compound & symmetry & case & theory & mean distance to the nearest neighbour [Å] & mean distance from the Se site to its 4 nearest neighbours [Å] \\
\hline
MgCd2Zn2Se5 & Imm2 & on the lattice of MgCd2Zn2S5 & PBEsol & 2.410 & 2.427 \\